Calculated properties

hydroxylated monoclinic HfO2(-111) with 2.3×10¹⁴ cm⁻² terminal and 2.3×10¹⁴ cm⁻² bridging OH groups, reaction O-H* + Mn(iPr-amd)2 → O-Mn(iPr-amd)* + HiPr-amd (first ligand exchange; iPr-amd = N,N'-diisopropylacetamidinato), slab model with a 1.31 nm² lateral cell
functional: r2SCAN+rVV10
remark: crowded by its periodic images
d(H–N) at the TS (bond formed): 1.34 Å
d(Mn–O) at the TS (bond formed): 2.08 Å
d(O–H) at the TS (bond cleaved): 1.17 Å
transition-state interatomic distance of the Mn–N bond broken in the reaction, smaller of two values: 2.12 Å
TS bond length of the longer of the two Mn–N bonds that are cleaved: 2.75 Å
lower-bound estimate of the transition structure's imaginary frequency: 712 cm^-1

a regular Hf-O bond near the interface of amorphous HfO2 on monolayer MoS2, 2.1 Å into the amorphous HfO2 from interface 1, total charge 0, reaction: Hf-O + HF → Hf-F + H-O
functional: HISS
remark: one path at one site in one model; not checked against measurements
relative energy of the final state (zero: separated neutral site and HF gas molecule): -0.92 eV

clean (0001) surface of ruthenium, C atom (in C14H18Ru; bonded to 3 C) of reacted Ru(EtCp)2 (rearranged), coverage 0.99 × 10¹⁴ cm⁻²
functional: r2SCAN ΔSCF on r2SCAN+rVV10 geometries
remark: its lab check passed, but had no case like this; other products may be lower
E_B(C 1s) (E_F = 0, calibrated to one experimental line): 284.11 eV

V_O near the interface of nitrided SiO2 on Si(001), distance to interface 1 = 4.0 Å, in a-SiO2, Si coordination number 2
functional: HSE06
remark: one site in one model
integrated spin density in charge state +2: 0.00 Bohr magnetons
shortest Si-Si distance across the vacancy in charge state +2: 4.89 Å

Si in Fd-3m, undissociated screw dislocation with interstitial Ca at its core,, Burgers vector 1/2⟨110⟩, line along ⟨110⟩, core structure: glide set, reconstructed with a double period, one defect per 15.4 Å of line
functional: r2SCAN
remark: this method missed its lab check
binding energy to the dislocation (positive = attractive) for a mid-gap Fermi level, charge state +1 at the core and +2 in the bulk: 2.28 eV
defect–dislocation binding energy for q = +2, positive for attraction: 2.09 eV
defect–dislocation binding energy for q = +1, positive for attraction: 2.46 eV

amorphous oxide with a metal composition of In:Ga:Zn = 1:3:6, Zn atom (bonded to 4 O; 2.98 Å from the defect) (the higher in coupling of 2 such) at interstitial H (charge -1; as H on metal; nearest metals In at 1.8 Å, Zn at 1.9 Å, Zn at 2.5 Å, Zn at 3.0 Å and Zn at 3.0 Å)
functional: r2SCAN
remark: such values missed their lab check; a learned potential made the glass; usually not the lowest form at this charge
QCC C_Q for Zn-67: 11.7 MHz
quadrupole asymmetry parameter η: 0.40

4H-CSi in P6_3mc, Hg incorporated on the Si sublattice (Hg_Si), 4H polytype, charge -1, spin 1/2, on the hexagonal site of Si, about C1 symmetry, nucleus: C with 3 Si at 1.82 to 1.85 Å and 1 Hg at 2.17 Å, 3.51 Å from the atom with the most spin
functional: HSE06
isotropic HFCC for ¹³C: 16.7 MHz
b(¹³C) (where A∥ = a + 2b): 18.5 MHz
net spin within the atom's Voronoi cell: 0.184 electrons
s contribution to the site's PAW-sphere spin magnetisation: 0.006 electrons
p-projected spin magnetization within the atom's PAW sphere: 0.104 electrons

gaseous Rh(CO)(PMe3), name: carbonyl(trimethylphosphine)rhodium
functional: binary-encounter-Bethe (BEB) theory on G0W0 levels//ωB97X-D3(BJ)
remark: not checked against measurements
maximum total EI cross section: 24.6 Å²
peak position of the electron-impact ionization cross section: 72 eV

alpha-MoO3 in Pnma, Br on O's site, on the 4c site with 1 Mo neighbours at a mean 1.67 Å
functional: DD-RSH-CAM
remark: a lower state may be missing; the carriers may be the host's own; a charge may not be stable; this method missed its lab check on levels
PL band width W(300 K) for hole capture by the 0 state: 0.59 eV

Mn substituting for Ru at the Σ9 (221)[1-10] symmetric tilt grain boundary in CsCl-type RuAl, 3.75 solute atoms per nm²
functional: PBEsol
Mn solute magnetic moment: 3.07 Bohr magnetons

amorphous InGaZnO4 (cooled at 3 K/ps), O atom (bonded to 2 In, 1 Ga and 1 Zn; 3.07 Å from the defect) at an O vacancy with one H 2.1 Å away (charge -1; as H on metal; the missing O was bonded to 2 In, 1 Ga and 1 Zn; the metals nearest to the vacant site are In at 1.3 Å, In at 2.1 Å, Ga at 2.3 Å, Zn at 2.7 Å and Ga at 3.4 Å)
functional: HSE06 on r2SCAN geometries
remark: such values missed their lab check; a learned potential made the glass; metals trap two of the electrons, and in HSE06 such forms are almost never as stable as charge +1
¹⁷O quadrupole coupling constant (C_Q): -3.08 MHz

wurtzite GaN in P63mc, Ca on Ga's site next to Sc on Ga's site, charge 0, spin 1/2, about C1 symmetry, nucleus: Ca with 4 N at 2.19 to 2.25 Å, part of the defect, 2.25 Å from the atom with the most spin
functional: PBEsol on HSE06 geometries
quadrupole coupling constant e²qQ/h of ⁴³Ca: -1.47 MHz
net spin within the atom's Voronoi cell: 0.032 electrons